{"formula": "gas-phase dissociation ZnEtI → ZnI + C2H5", "xc": "CCSD(T)//ωB97X-D3(BJ)", "remark": "not checked against measurements", "bond cleavage energy at 0 K [eV]": 2.95}